First-principles data

| Compound | Case | Functional | Remark | Bond-averaged S-In ICOHP for added S atoms with In coordination number 3 [eV] | ICOBI_avg (S–In) for added S with 3 S–In bonds |
|---|---|---|---|---|---|
| initially bare bixbyite In2O3(111), after replacing 5.1 O per nm² by S | simulation cell with a 1.78 nm² cross-section parallel to the surface | r²SCAN+rVV10 | from a provisional projection | -4.23 | 0.66 |